a collision-limit estimate on ωB97M(2)//PBE0-D3(BJ) predicts that the gas-phase reaction SiH3(SiMe3) → SiH3 + SiMe3 (remark: not checked against measurements) has a common logarithm of an upper bound on the high-pressure-limit rate constant in s⁻¹ at 200 °C of -17.9, a common logarithm of an upper bound on the high-pressure-limit rate constant in s⁻¹ at 300 °C of -11.6 and a common logarithm of an upper bound on the high-pressure-limit rate constant in s⁻¹ at 400 °C of -7.2.
a collision-limit estimate on ωB97M(2)//PBE0-D3(BJ) gives the gas-phase reaction InBr3(SMe2) → InBr3 + Me2S (remark: not checked against measurements) a common logarithm of an upper bound on the high-pressure-limit rate constant in s⁻¹ at 200 °C of 6.3, a common logarithm of an upper bound on the high-pressure-limit rate constant in s⁻¹ at 300 °C of 8.4 and a common logarithm of an upper bound on the high-pressure-limit rate constant in s⁻¹ at 400 °C of 9.8.
a collision-limit estimate on r²SCAN-D4//PBE0-D3(BJ) gives the gas-phase reaction GaMe2(NEtMe) → GaMe(NEtMe) + Me (remark: not checked against measurements) a common logarithm of an upper bound on the high-pressure-limit rate constant in s⁻¹ at 200 °C of -14.6, a common logarithm of an upper bound on the high-pressure-limit rate constant in s⁻¹ at 300 °C of -8.9 and a common logarithm of an upper bound on the high-pressure-limit rate constant in s⁻¹ at 400 °C of -4.9.
a collision-limit estimate on ωB97M-V//PBE0-D3(BJ) gives the gas-phase reaction NbCl4(SH) → NbCl4 + SH (remark: not checked against measurements) a common logarithm of an upper bound on the high-pressure-limit rate constant in s⁻¹ at 200 °C of -3.6, a common logarithm of an upper bound on the high-pressure-limit rate constant in s⁻¹ at 300 °C of 0.1 and a common logarithm of an upper bound on the high-pressure-limit rate constant in s⁻¹ at 400 °C of 2.7.
a collision-limit estimate on r²SCAN-D4//PBE0-D3(BJ) gives the gas-phase reaction [ZnMeI]2 → 2 ZnMeI (remark: not checked against measurements) a common logarithm of an upper bound on the high-pressure-limit rate constant in s⁻¹ at 200 °C of 9.7, a common logarithm of an upper bound on the high-pressure-limit rate constant in s⁻¹ at 300 °C of 10.8 and a common logarithm of an upper bound on the high-pressure-limit rate constant in s⁻¹ at 400 °C of 11.6.
a collision-limit estimate on PBE0-D3(BJ) gives the gas-phase reaction GeF4(NH2Me) → GeF4 + MeNH2 (remark: not checked against measurements) a common logarithm of an upper bound on the high-pressure-limit rate constant in s⁻¹ at 200 °C of 8.4, a common logarithm of an upper bound on the high-pressure-limit rate constant in s⁻¹ at 300 °C of 10.0 and a common logarithm of an upper bound on the high-pressure-limit rate constant in s⁻¹ at 400 °C of 11.1.
a collision-limit estimate on ωB97M(2)//PBE0-D3(BJ) predicts that the gas-phase reaction Ge(NEt2)4 → Ge(NEt2)3 + NEt2 (remark: not checked against measurements) has a common logarithm of an upper bound on the high-pressure-limit rate constant in s⁻¹ at 200 °C of -12.8, a common logarithm of an upper bound on the high-pressure-limit rate constant in s⁻¹ at 300 °C of -6.8 and a common logarithm of an upper bound on the high-pressure-limit rate constant in s⁻¹ at 400 °C of -2.6.
a collision-limit estimate on r²SCAN-D4//PBE0-D3(BJ) gives the gas-phase reaction CH3Cl → CH2Cl + H (remark: not checked against measurements) a common logarithm of an upper bound on the high-pressure-limit rate constant in s⁻¹ at 200 °C of -26.0, a common logarithm of an upper bound on the high-pressure-limit rate constant in s⁻¹ at 300 °C of -18.4 and a common logarithm of an upper bound on the high-pressure-limit rate constant in s⁻¹ at 400 °C of -13.0.
a collision-limit estimate on CCSD(T)//PBE0-D3(BJ) predicts that the gas-phase reaction SiCl3(OCH2CF3) → SiCl3 + OCH2CF3 (remark: not checked against measurements) has a common logarithm of an upper bound on the high-pressure-limit rate constant in s⁻¹ at 200 °C of -34.8, a common logarithm of an upper bound on the high-pressure-limit rate constant in s⁻¹ at 300 °C of -25.2 and a common logarithm of an upper bound on the high-pressure-limit rate constant in s⁻¹ at 400 °C of -18.5.
a collision-limit estimate on ωB97M-V//PBE0-D3(BJ) gives the gas-phase reaction PbMe4 → PbMe3 + Me (remark: not checked against measurements) a common logarithm of an upper bound on the high-pressure-limit rate constant in s⁻¹ at 200 °C of -7.8, a common logarithm of an upper bound on the high-pressure-limit rate constant in s⁻¹ at 300 °C of -3.1 and a common logarithm of an upper bound on the high-pressure-limit rate constant in s⁻¹ at 400 °C of 0.1.
a collision-limit estimate on CCSD(T)//PBE0-D3(BJ) gives the gas-phase reaction SnH3(SiH3) → SnH2(SiH3) + H (remark: not checked against measurements) a common logarithm of an upper bound on the high-pressure-limit rate constant in s⁻¹ at 200 °C of -17.2, a common logarithm of an upper bound on the high-pressure-limit rate constant in s⁻¹ at 300 °C of -11.2 and a common logarithm of an upper bound on the high-pressure-limit rate constant in s⁻¹ at 400 °C of -6.9.
a collision-limit estimate on ωB97M-V//PBE0-D3(BJ) predicts that the gas-phase reaction SnI4 → SnI3 + I (remark: not checked against measurements) has a common logarithm of an upper bound on the high-pressure-limit rate constant in s⁻¹ at 200 °C of -5.4, a common logarithm of an upper bound on the high-pressure-limit rate constant in s⁻¹ at 300 °C of -1.4 and a common logarithm of an upper bound on the high-pressure-limit rate constant in s⁻¹ at 400 °C of 1.5.
a collision-limit estimate on ωB97M-V//PBE0-D3(BJ) predicts that the gas-phase reaction GaMe2(GeH3) → GaMe2 + GeH3 (remark: not checked against measurements) has a common logarithm of an upper bound on the high-pressure-limit rate constant in s⁻¹ at 200 °C of -13.6, a common logarithm of an upper bound on the high-pressure-limit rate constant in s⁻¹ at 300 °C of -8.3 and a common logarithm of an upper bound on the high-pressure-limit rate constant in s⁻¹ at 400 °C of -4.6.
a collision-limit estimate on ωB97M-V//PBE0-D3(BJ) predicts that the gas-phase reaction SiF3(StBu) → SiF3 + StBu (remark: not checked against measurements) has a common logarithm of an upper bound on the high-pressure-limit rate constant in s⁻¹ at 200 °C of -25.1, a common logarithm of an upper bound on the high-pressure-limit rate constant in s⁻¹ at 300 °C of -17.3 and a common logarithm of an upper bound on the high-pressure-limit rate constant in s⁻¹ at 400 °C of -11.9.
a collision-limit estimate on CCSD(T)//PBE0-D3(BJ) predicts that the gas-phase reaction Sn(tBu)(NMe2)3 → Sn(tBu)(NMe2)2 + NMe2 (remark: not checked against measurements) has a common logarithm of an upper bound on the high-pressure-limit rate constant in s⁻¹ at 200 °C of -7.1, a common logarithm of an upper bound on the high-pressure-limit rate constant in s⁻¹ at 300 °C of -2.3 and a common logarithm of an upper bound on the high-pressure-limit rate constant in s⁻¹ at 400 °C of 1.1.
a collision-limit estimate on PBE0-D3(BJ) gives the gas-phase reaction SiPh(OMe)3 → SiPh(OMe)2 + OMe (remark: not checked against measurements) a common logarithm of an upper bound on the high-pressure-limit rate constant in s⁻¹ at 200 °C of -33.6, a common logarithm of an upper bound on the high-pressure-limit rate constant in s⁻¹ at 300 °C of -24.4 and a common logarithm of an upper bound on the high-pressure-limit rate constant in s⁻¹ at 400 °C of -17.9.